HSE06 ΔSCF run on Si4O5N2 on Si(001), Si atom (bonded to 3 O at 1.59 to 1.63 Å and 1 N at 1.72 Å; 3.0 Å from the defect's centre; 0.9 Å into the amorphous Si4O5N2 from the interface) at an N vacancy (charge 0; spin moment 1 μB; 3.0 Å into the amorphous Si4O5N2 from the interface) in a stack (remark: atoms' shifts narrowly missed their lab check; one small model of the interface; the mean of any spin-split line; atoms move off their sites; the frozen core made Si's shifts 12% too large in test molecules) finished: Si 2p core-level shift relative to the same atom in the defect-free structure = 0.42 eV
HSE06 run on α-alumina, Os_Al defect, charge +3, spin 1, about C1 symmetry, nucleus: Al with 6 O at 1.79 to 2.10 Å, 2.92 Å from the atom with the most spin (remark: the isotropic part lacks core polarization) finished: principal ²⁷Al hyperfine coupling of smallest magnitude = 6.68 MHz, intermediate-magnitude principal component of A(²⁷Al) = 6.92 MHz, principal ²⁷Al hyperfine coupling of largest magnitude = 10.4 MHz
transition-state theory on HSE06-D3(BJ)//r2SCAN+rVV10 with a ωB97M-V cluster correction run on Si(100)-(2×1), with one Cl on each dimer atom, etch step (*Si)2(*SiCl)SiCl + CF3(g) → (*Si)(*SiCl)SiCl(CF3) + *Si• (CF3• breaking the Si-Si back bond), 1.18 nm² cell (remark: r2SCAN+rVV10 missed its lab check on barriers; a higher saddle may lie on the way; a lower path may exist; semilocal DFT tends to lower or remove radicals' barriers) finished: log₁₀[r(1 Torr, 25 °C)/s⁻¹] for reaction from the gas phase (r per free site) = -15.9, log₁₀[r(1 Torr, 250 °C)/s⁻¹] for reaction from the gas phase (r per free site) = -8.7, log₁₀[r(1 Torr, 600 °C)/s⁻¹] for reaction from the gas phase (r per free site) = -4.6, log10 k (k in s⁻¹, reaction from the adsorbed state, 25 °C) = -6.6
HSE06 on r2SCAN geometries run on amorphous In-Ga-Zn-O (In:Ga:Zn = 10:1:1), O atom (bonded to 4 In; 3.31 Å from the defect) at interstitial H (charge -1; as a hydroxyl; nearest metals In at 2.4 Å, In at 2.5 Å, In at 2.7 Å, In at 2.9 Å and Ga at 3.2 Å) (remark: such values missed their lab check; a learned potential made the glass; it may ionize in a larger cell; metals trap two of the electrons, and in HSE06 such forms are almost never as stable as charge +1; includes a lasting rearrangement of the glass) finished: C_Q(¹⁷O) = 4.28 MHz
RPBE on rescaled r2SCAN geometries run on Ta2N (P-3m1), free-standing 2.45 nm thick (0001) film, 15 atomic layers, both faces Ta-terminated and cut 1.26 Å above the next N layer, 300 K, current along [1-100] (remark: not checked against measurements) finished: Sharvin conductance per unit width = 16.6 G₀/nm, ballistic conductance per unit cross-sectional area = 0.522 ×10¹⁵ S/m², ballistic conductance per unit area relative to bulk = 0.765, conductivity normalised by its bulk value at the same constant τ = 0.636
r2SCAN on r2SCAN+rVV10 geometries run on Ga2O3 glass, reaction Ga-O + H2S → Ga-SH + H-O of one molecule with one Ga-O bond, at one 2.01 Å bond picked as typical, with the attacked Ga bonded to 6 O, and the leaving O to 3 Ga at angles of 107° and 131° to the bond (remark: not checked against measurements; a learned potential made the glass; other bonds change too; the search is unsure in glasses with a metal) finished: energy of the molecular precursor state relative to the gas-phase molecule plus the empty glass = 2.88 eV
optB88-vdW//rev-vdW-DF2 run on the reaction SiIN(C(CH3)(NCH3))(CH3)* → Me-amd* + SiI* on Co/Si-terminated CoSi2(110), Me-amd: N,N'-dimethylacetamidinate (remark: not checked against measurements) finished: reaction energy with each species adsorbed separately = -0.41 eV
DD-PBE0 on r2SCAN geometries run on interstitial Rh in amorphous As2Se3, charge +3, Fermi level at mid-gap, mean over cells' lowest sites (remark: not checked against measurements; a learned potential made the glass; the guest binds to a flaw of the glass in some cells) finished: dissolution energy with respect to a free Rh atom = -4.30 eV
LAK on r2SCAN geometries run on amorphous indium zinc oxide with an atomic In:Zn ratio of 2:1, O atom (bonded to 3 In and 1 Zn; 3.14 Å from the defect) at interstitial H (charge -1; as H on metal; nearest metals In at 1.8 Å, In at 1.8 Å, In at 3.2 Å, In at 3.5 Å and In at 3.6 Å) (remark: such values missed their lab check; a learned potential made the glass; usually not the lowest form at this charge; includes a lasting rearrangement of the glass; the sign means little, as η is near 1) finished: C_Q(¹⁷O) = -1.62 MHz
r2SCAN ΔSCF on HSE06 geometries run on Al2O3 on GaN(0001), O atom (bonded to 3 Al at 1.73 to 1.86 Å; 2.4 Å from the defect's centre; 3.4 Å into the amorphous Al2O3 from the interface at the N face (000-1) of GaN) at interstitial H (charge -1; 5.2 Å into the amorphous Al2O3 from the interface at the Ga face (0001) of GaN) in a stack (remark: atoms' shifts narrowly missed their lab check; one small model of the interface; the glass has partly ordered; atoms move off their sites) finished: O 1s core-level shift with respect to the mean binding energy in the interior of a-Al2O3 without the defect = -1.86 eV
harmonic transition-state theory on rev-vdW-DF2 run on reaction TiCp2* → Ti(cyclo[CCHCHCHCH])(Cp)* + H* on Si/Ti-terminated Ti5Si3(0001) (remark: this method missed its lab check on barriers; the program warned about an electronic state) finished: log10 of the forward rate coefficient in s⁻¹ at 200 °C = 4.8, log10 of the forward rate coefficient in s⁻¹ at 300 °C = 6.2, log10 of the forward rate coefficient in s⁻¹ at 400 °C = 7.1
harmonic transition-state theory on RPBE//rev-vdW-DF2 run on Hf(CH3)2* + H* -> Hf(CH3)* + CH4* on Hf/N-terminated HfN (100) (remark: only an estimate, as no saddle converged) finished: base-10 logarithm of the per-site forward rate constant in s⁻¹ at 200 °C and unit coverages = 1.8, base-10 logarithm of the per-site forward rate constant in s⁻¹ at 300 °C and unit coverages = 4.0, base-10 logarithm of the per-site forward rate constant in s⁻¹ at 400 °C and unit coverages = 5.6, lg(k_rev/s⁻¹) at 300 °C, site-normalised, unit coverages = 12.5